Calculated properties

amorphous InGaZnO4, O atom (bonded to 1 In, 1 Ga and 2 Zn at 1.85 to 2.53 Å), defect-free, quenched sample 8; HSE06 on r2SCAN geometries (remark: such values missed their lab check; a learned potential made the glass); C_Q(¹⁷O): -2.99 MHz